Computed values

1. solid Sn(tBu)2(OAc)2, molecular solid, space group: P21/c, formula units per primitive cell: 4: rev-vdW-DF2 lowest zone-centre optical phonon wavenumber 21 cm-1